Calculations on a B_{i} center in VSi2 (#180) (B2H6 and H2 partial pressures of 1 bar each, compound formation neglected) with PBEsol on rescaled r2SCAN geometries (remark: not checked against measurements) yield a log10 of the solubility in B atoms per host atom (100 °C) of -11.8 and a log10 of the solubility in B atoms per host atom (400 °C) of -4.5.